r2SCAN gives Ga$_2$ScAlO$_6$ [C2/m] a ΔH$_f$ of -2.66 eV atom⁻¹. SevenNet-l3i5 (machine-learned potential) gives BaZnSn$_3$ [I4mm] an atomic volume of 29.9 Å³ per atom. LDA gives SrTaH$_7$ [P2$_1$/m] (external pressure of 6 GPa) a theoretical lowest direct band-gap energy E$_{dir}$ of 1.122 eV. SevenNet-l3i5 (machine-learned potential) predicts that NiRhTe [F$\bar{4}$3m] has a lowest optical-branch frequency at the BZ center (negative for an imaginary mode) of 105.8 cm-1. PBEsol gives YLuC$_3$N$_6$ [Cm] (at the lattice parameters of YScC$_3$N$_6$) an onset energy of strong light absorption (abs. coeff. 10/μm) of 3.729 eV, a reflectivity at 589 nm of 18.17 %, a real refractive index (589 nm) of 2.486, an optical extinction coefficient at a wavelength of 589 nm of 0.000, a real refractive index (193 nm) of 2.053 and an optical extinction coefficient at a wavelength of 193 nm of 1.699. TPSS predicts that Mo$_2$Mn [I4/mmm] (at the lattice parameters of Nb$_2$Mn) has a mean density of states in a window of roughly ±0.2 eV centred on E$_F$ of 1.177 states/eV per atom, a Fermi velocity averaged over the Fermi surface of 2.893 10⁵ m/s, a spin polarization ratio near the Fermi energy of 47.39 % and a highest spin magnetic moment among all atomic sites of 2.802 μB. PBEsol gives ZnMnAsO [P4/nmm] (moments alternating up-down-up-down) a net spin moment of 0.00 μB per atom. MACE-MPA-0 (machine-learned potential) gives Ag$_4$Co$_3$IrTe$_8$ [R$\bar{3}$m] (-3% (0001) biaxial strain, out-of-plane dimension fixed) an E(ε) − E(0) of 17.83 meV per atom and an avg. in-plane stress (+ = tension) of -3.942 GPa.